PaBe4N4 (P4/nbm), neutral vacant N site / r2SCAN with the RPA's correction / N vacancy formation energy with RPA correction 4.66 eV
RhTi4Se8 (P-3m1), (0001) surface / RPBE / DFT (RPBE) adsorption energy for H* 0.13 eV